DFT results

Compound; Space group; System; Functional; Remark; Result
Ge₃As₂P; C2/m; neutral Li interstitial, vs. pure elements, 36 atoms/cell; HSE06+D3(BJ); doubtful: it includes the strain energy of another functional's geometry; formation energy -0.41 eV
CrIr(101); P4/mmm; 6.4 Å thick; r²SCAN; doubtful; vacuum work function 4.73 eV
wurtzite-stannite Ag₂HgSnSe₄; -; substitutional Cd impurity at the Hg site, sublattice concentration 1/4; r²SCAN; -; substitution energy -1.00 eV
MgCdI4; R-3m; In substituting for Cd, 1 in 4; r2SCAN+D3(BJ); doubtful: the moment doesn't fit the electron count, so bands are partly filled on this k-mesh; "net μ_spin per cell 0.778 Bohr magnetons; highest spin moment of any atom 0.279 Bohr magnetons"
ordered YSc₀.₅In₀.₅N₂; Pmm2; -; vdW-DF3-opt2; -; calculated E_gap 0.55 eV
Au₅Cu(10-10); P-62m; 4.2 Å thick; EAM (force field); -; surface formation energy 1.26 J m⁻²
Cd₆Zn₆S₉TeSe₂; P31m; -; HSE06@PBE; -; calculated E_gap 1.90 eV
Hf₂CoGe₂(100); P4/mbm; 9.3 Å thick; HSE06; -; electronic density of states near the Fermi level (within about 0.2 eV) 0.272 states/eV per atom